Simulation summary

HgCdSeTe [R3m]
functional: Stillinger-Weber (force field)
remark: without LO-TO splitting
highest Γ-point phonon frequency: 223 1/cm

La₂FeIr₄Ga₃ [P4̄m2]
functional: DFT (r2SCAN)
remark: not the ground state; without LO-TO splitting
highest Γ-point phonon frequency: 244 1/cm

ZnAlNSe [R3m]
functional: PBEsol+U
remark: without LO-TO splitting
highest Γ-point phonon frequency: 530 1/cm

V₂WFe [Fm3̄m]
functional: DFT (PBEsol)
remark: without LO-TO splitting
highest Γ-point phonon frequency: 274 1/cm

Mg₂YTaO₆ [R3]
functional: MACE-MPA-0 (machine-learned potential)
remark: without LO-TO splitting
highest Γ-point phonon frequency: 728 1/cm

MnSO₄ [Cmcm], -3.6% biaxial strain in (001), no Poisson relaxation
functional: PET-OMat-S (machine-learned potential)
remark: without LO-TO splitting
highest Γ-point phonon frequency: 1195 1/cm

NbRuIrCu [Pmmm]
functional: optB88-vdW
remark: without LO-TO splitting
highest Γ-point phonon frequency: 215 1/cm

Hf2Mn3Fe [R-3m]
functional: PET-OMat-S (machine-learned potential)
remark: without LO-TO splitting
highest Γ-point phonon frequency: 317 1/cm

In₄AlP₄Sb [R3m]
functional: MACE-MPA-0 (machine-learned potential)
remark: without LO-TO splitting
highest Γ-point phonon frequency: 406 1/cm

Ca2MgS3 [P-3m1]
functional: MACE-MPA-0 (machine-learned potential)
remark: without LO-TO splitting
highest Γ-point phonon frequency: 331 1/cm

K₂UO₄ [Cmmm]
functional: hybrid DFT (HSE06)
remark: without LO-TO splitting
highest Γ-point phonon frequency: 728 1/cm

Cu₃PO₄ [P4̄3m]
functional: MACE-MPA-0 (machine-learned potential)
remark: without LO-TO splitting
highest Γ-point phonon frequency: 905 1/cm